1. Sr3P2 (P-3m1): r²SCAN (remark: doubtful: it relaxed to a cell whose proportions differ from the given one's by over 8%) calculated minimum direct band gap 2.014 eV
2. SrMg2As2 (P-3m1, trigonal), in the SrMg2P2 lattice: HSE06 calculated minimum direct band gap 2.753 eV
3. Ca2PbBr6 (C2/m, monoclinic), biaxially strained by +2.4% in the (001) plane: evGW0@PBEsol calculated minimum direct band gap 5.066 eV
4. HfSnO4 (Cmmm), +0.5% biaxial strain in the (001) plane: HLE17 calculated minimum direct band gap 2.745 eV
5. GaAl2P2Sb (I-4m2, tetragonal), at 2 GPa: HSE06 calculated minimum direct band gap 1.744 eV
6. Al5AgS8 (F-43m, cubic): HSE06 calculated minimum direct band gap 2.408 eV
7. WSTe (R3m, rhombohedral), at 1.5 GPa: r²SCAN+D3(BJ) calculated minimum direct band gap 1.673 eV
8. SnHfSi2O8 (Cmm2, orthorhombic), in the SnGeSi2O8 lattice: HSE06 calculated minimum direct band gap 5.317 eV
9. MgZnSe2 (P-4m2, tetragonal), at 2 GPa: HSE03 calculated minimum direct band gap 2.810 eV
10. In3AlSe6 (Cm, monoclinic): DSH calculated minimum direct band gap 1.641 eV
11. K2PbTiTe4 (P2/m, monoclinic): HSE06 calculated minimum direct band gap 0.436 eV, directional harmonic mean hole mass ⟨1/m_h*⟩⁻¹ 0.244 m_e
12. Al7P2Sb5 (R3m, rhombohedral): r²SCAN calculated minimum direct band gap 0.658 eV